Computed values

At the r2SCAN on HSE06 geometries level, an yttrium substitutional on zirconium (Y_{Zr}) in ZrSiO4 (zirconium silicate) [I41/amd] (charge +1, spin 1, about C1 symmetry, nucleus: O with 1 Si at 1.66 Å and 2 Zr at 2.22 to 2.29 Å, 6.87 Å from the atom with the most spin) (remark: the sign means little, as η is near 1) shows an e²qQ/h for ¹⁷O of 3.81 MHz.
According to DFT-r2SCAN, an O vacancy near the Si(001)/SiO2 boundary (model no. 3) (5.7 Å into the amorphous SiO2 from interface 1, total charge 0, reaction: Si-Si + a free H atom → Si• + H-Si, or a bridge of H) (remark: one path at one site in one model; not checked against measurements) has an ETS − EFS of 1.76 eV.
According to PBEsol on HSE06 geometries, the gallium-zinc pair (Ga_{Sn}–Zn_{Sn}) in rutile tin dioxide [P42/mnm] (charge -2, spin 1/2, about Cs symmetry, nucleus: Sn with 6 O at 2.01 to 2.09 Å, 4.74 Å from the atom with the most spin) (remark: the isotropic part lacks core polarization) has an isotropic ¹¹⁹Sn hyperfine coupling constant A_iso of 34.8 MHz and an axial component b of the tin-119 hyperfine tensor (A∥ = A_iso + 2b) of 0.46 MHz.
At the HSE06 ΔSCF on r2SCAN+rVV10 geometries level, a C atom (in C9H17N2Zr; bonded to H, 2 C and Zr; one of 5 alike) of the adsorbed product of the step O-H* + ZrCp(NMe2)3 → O-Zr(C5H5)(NMe2)2* + HNMe2 on hydroxylated β-Ga2O3(010), with 5.8 terminal OH and 5.8 bridging OH per nm² (coverage 0.73 per nm²) (remark: its lab check passed, but had no case like this; the product may have lower forms) shows a C 1s binding energy (referenced to the vacuum level of the adsorbate-free surface, calibrated to one measured line) of 289.68 eV.
At the rev-vdW-DF2 level, an ordered monolayer of the alkyne C12H5F17 (R-C≡CH → RCC* + ½ H2, R = 1H,1H,2H,2H-perfluorodecyl) on adsorbate-free Ru(0001) surface (2.27 molecules per nm², 1 per cell) (remark: this kind of calculation missed its lab check; such changes were mostly too negative) shows a ΔΦ of 0.22 eV.
At the harmonic transition-state theory on optB88-vdW//rev-vdW-DF2 level, breakdown of CCHCHCC already adsorbed on iridium (100) into CCHCHC* and adsorbed C (remark: the same calculation in rev-vdW-DF2 missed its lab check on barriers) shows a log10 k_fwd (s⁻¹) at 200 °C of -1.6, a log10 k_fwd (s⁻¹) at 300 °C of 1.1, a log10 k_fwd (s⁻¹) at 400 °C of 3.0 and a 300 °C reverse rate constant per site at unit coverages, log10(k/s⁻¹) of -2.5.
At the rev-vdW-DF2 level, the band of the bend of OH bonded to three La (the lower in wavenumber of 2 such; one mode per cell) at the reacting site before the step O-H* + SiMe3(NMe2) → O-SiMe3* + HNMe2 on hydroxylated hexagonal La2O3(0001) surface with 10.0 OH/nm² (1.2 nm² cell) (remark: not checked against measurements; one of several forms of this termination) shows an integrated IR absorption intensity per cell, polarised along the surface normal of 0.0 km/mol.
According to BEEF-vdW + harmonic transition-state theory on rescaled rev-vdW-DF2 geometries and vibrations, outward diffusion of O at the Si/Ti-terminated C54-TiSi2(131) surface (axes a < b < c, the most weakly bound atom of an adsorbed layer of 9.5 O atoms/nm² (7 per cell), with the others left on the surface, from its most stable site up to 2.15 Å deep to that on the surface) (remark: not checked against measurements) has a log10 of the rate coefficient in 1/s at 200 °C of 6.9, a log10 of the rate coefficient in 1/s at 300 °C of 8.0 and a log10 of the rate coefficient in 1/s at 400 °C of 8.7.
At the HSE06 + transition-state theory with a kT/h prefactor level, an N vacancy near the interface of Si3N4 on the polar faces of Al0.25Ga0.75N (5.8 Å into the Al0.25Ga0.75N from interface 2, the N face, (000-1), of Al0.25Ga0.75N against Si3N4, total charge +2, reaction: H in the N vacancy → the vacancy + H on a nearby anion) (remark: one path at one site in one model; the products have a lower arrangement; not checked against measurements) shows a log10(k_rev/s⁻¹) with zero-point energy correction at 125 °C of 5.2 and a log10(k_rev/s⁻¹) with zero-point energy correction at 400 °C of 8.6.
At the LAK on r2SCAN geometries level, an O atom (bonded to 2 Ga and 1 Zn; 2.76 Å from the defect) at interstitial H (charge -1; as H on metal; nearest metals Ga at 1.6 Å, Zn at 1.7 Å, Zn at 2.7 Å, Ga at 2.7 Å and Ga at 3.2 Å) in amorphous Ga-Zn oxide (Ga:Zn = 1:1) (remark: such values missed their lab check; a learned potential made the glass; usually not the lowest form at this charge; includes a lasting rearrangement of the glass) shows a nuclear quadrupole coupling constant C_Q of ¹⁷O of 5.15 MHz.
According to RPBE//rev-vdW-DF2, the reaction MoCp(CO)2(NO)(g) + 1/9 NH3(g) → Mo(s) + 5/6 CpH(g) + 17/6 CO(g) + 5/9 N2(g) + 1/6 H2O(g) (remark: this method missed its lab check, putting depositions too far uphill) has an E_elec(products) − E_elec(reactants) of 1.52 eV, a reaction free energy at 200 °C with each gas at 1 bar of -1.02 eV, a reaction free energy at 300 °C with each gas at 1 bar of -1.51 eV and a reaction free energy at 400 °C with each gas at 1 bar of -1.98 eV.
According to DFT-HSE06, the beryllium-vacancy pair (Be_{Al}–V_{Al}) in θ-alumina (in the lowest form on its migration path) (remark: the pair may not be bound; a rival form or path lies close; not checked against measurements) has a relaxation volume at charge -4, Fermi level at the top of the valence band of -3.4 Å3 and a ΔV_rel (q = -4, EF = EC) of -32.5 Å3.
According to HSE06-D3(BJ)//r2SCAN+rVV10, the etch step (*Ge)GeH2F + H(g) → *Ge• + GeH3F(g) (H• breaking the last Ge-Ge back bond) on (111) surface of germanium with one H atop every top-layer Ge atom (1.25 nm² cell) (remark: this method missed its lab check on barriers; semilocal DFT tends to lower or remove radicals' barriers) has an activation energy Ea, referenced to the adsorbed state of 0.18 eV, a ΔETS (relative to the separated reactants) of 0.17 eV, an Ea,rev (from the adsorbed products) of 1.30 eV and an overall energy barrier, desorption included (largest energy rise from any state to any later state) of 0.30 eV.
At the r2SCAN+rVV10//rev-vdW-DF2 level, the reaction CH3C(C)(CH2)NH2* → CH3C(CH2)NH2* + C* on Pt(111) (remark: the same calculation in rev-vdW-DF2 missed its lab check) shows an ETS − EIS, with the adsorbed reactant as initial state of 0.68 eV.
At the DFT-r2SCAN level, H interstitial in amorphous In-W-O (In:W = 5:1) (charge +1, as a hydroxyl whose O is bonded to In at 2.19 Å, In at 2.24 Å, In at 2.35 Å, with the next O 1.86 Å from H) (remark: a learned potential made the glass; this method's wavenumbers just missed their lab check) shows a harmonic O–H stretch wavenumber of 3505 1/cm, an O–H distance of 0.976 Å and a q_Bader(H) of 0.61 e.
According to a mean-field microkinetic model on r2SCAN+rVV10//rev-vdW-DF2 (worse than guessing on published processes), thermal ALD of MoSi2 on Mo/Si-terminated tetragonal MoSi2(110) from MoF6, then SiH3N(CH3)2 (doses: 10 Pa for 2 s then 100 Pa for 10 s, with 5 s purges) (remark: this model missed its lab check; some by-products' volatility is assumed; saturation is unsure, as dense layers rebuild the surface; self-limited growth, with solid C favoured; the amount may depend on the film's assumed reach) has a net Mo atom uptake per ALD cycle at 300 °C of 0.30 atoms/nm², a net Si atom uptake per ALD cycle at 300 °C of 0.60 atoms/nm², a net Mo atom uptake per ALD cycle at 400 °C of 2.6 atoms/nm² and a net Si atom uptake per ALD cycle at 400 °C of 5.2 atoms/nm².
According to dielectric-dependent r2SCAN hybrid on r2SCAN geometries, copper on the aluminum sublattice at the Sb-core 30° Shockley partial dislocation in AlSb (aluminum antimonide) [F-43m] (Burgers vector 1/6⟨112⟩, line along ⟨110⟩, glide plane (111), core structure: glide set, with its core atoms paired along the line, one defect per 17.5 Å of line) (remark: the same calculation in r2SCAN missed its lab check in Si; includes the potential of a charged line, which depends on the cell) has a binding energy to the dislocation in charge state -2 (positive = attractive) of 0.62 eV.
According to TASK, a missing nitrogen atom with 2 added fluorine atoms near the Al0.25Ga0.75N(0001)/Al2O3 interface (1.5 Å into the Al0.25Ga0.75N from interface 1, the Ga face, (0001), of Al0.25Ga0.75N against Al2O3) (remark: one site in one model; includes a wider rearrangement of the stack; the same calculation in HSE06 missed its lab check) has a +1/-1 trap level above the Al0.25Ga0.75N valence band edge of 2.67 eV.
At the rev-vdW-DF2 level, the band of the O-H stretch of hydrogen-bonded OH bonded to Si (one mode per cell) at the reacting site after the step O-HfCl3* + tBuOH → O-HfCl2(OtBu)* + HCl (earlier: HfCl4 binds at O-H and loses Cl as HCl) on Q³ α-cristobalite SiO2(101) surface (4.9 SiOH nm⁻²) (1.6 nm² cell) (remark: such values missed their lab check in r2SCAN+rVV10; the product may have lower forms) shows a band position (harmonic approximation) of 3200 1/cm.
At the DFT-r2SCAN level, Zn2SnO4 (P4122) doped with Si on 3.12% of the Zn sites (7.7×10²⁰ cm⁻³) (periodic array of neutral dopants, site beside 4 O, at the undoped r2SCAN lattice, site symmetry 2, no spin-orbit coupling) (remark: not checked against measurements; another form is close in energy, and other methods may prefer it) shows an Ev(doped) − Ev(undoped) for the lowest sublevel of the split edge of -0.089 eV, a spectral weight of the lowest sublevel of the split valence band edge of 39 %, a dopant-induced energy shift of the second-lowest-lying state split from the valence-band edge of 0.031 eV and a spectral weight w of the second-lowest-lying state split from the VB edge of 51 %.
At the ωB97M-V/SMD//B3LYP-D4 with no outer waters level, the neutral complex [Fe(C10H13N2O8)(H2O)] in water (distorted octahedral, sextet, ligand bound by 2 amine N and 3 carboxyl O, protonated at carboxyl O; ligand, in any protonation state: ethylenediaminetetraacetate) shows a net atomic charge of iron from intrinsic atomic orbitals of 1.85 e, an intrinsic atomic orbital charge on the ethylenediaminetetraacetate ligand of -1.93 e, an intrinsic atomic orbital (IAO) charge of the aqua ligand of 0.08 e, a net atomic charge of the most positive H from IAO population analysis of 0.441 e and an atomic spin population of iron of 4.27.
At the r2SCAN with a full core hole level, an O atom (of a hydroxyl; neighbours In at 2.08 Å (which has 5 O), In at 2.32 Å (6 O), In at 2.39 Å (6 O); H at 1.013 Å; 1.01 Å from the defect) at interstitial H (charge +1; as a hydroxyl; nearest metals Zn at 2.5 Å, In at 2.6 Å, In at 2.6 Å, In at 2.7 Å and In at 3.1 Å) in amorphous indium zinc oxide with an atomic In:Zn ratio of 1:1 (1 eV broadening, energy scale calibrated to ZnO's measured peak) (remark: not checked against measurements; a learned potential made the glass; includes a lasting rearrangement of the glass) shows an O K-edge XANES peak height (absolute cross section, peak 1 of 3) of 0.82 Mb, an oxygen K-edge photoabsorption cross section at peak 2 of 3 of 1.15 Mb and an O K-edge XANES intensity at the top of peak 3 of 3 (as a cross section) of 0.90 Mb.
According to DFT-PBEsol, Cu substituting for Co at the coincidence interface of Si-terminated CoSi2(111) with N-terminated wurtzite AlN(000-1) (one solute atom per 1.10 nm², matched at 9:13 surface cells, rotated by 13.9°, AlN strained by 0.7% and 0.7%) (remark: not checked against measurements; an idealized interface, with no sites tried inside the AlN) has a segregation energy at the most stable site, relative to a substitutional site in bulk CoSi2 (negative = favorable segregation) of -0.35 eV.
According to DFT-r2SCAN, GaSb (gallium antimonide) [F-43m] (in shear on (111) along [1-10], other stresses relaxed) has a lowest phonon frequency on a small supercell's q-grid at shear strain γ = 24.5% (zone-center acoustic modes omitted, negative for an unstable mode) of 0.84 THz.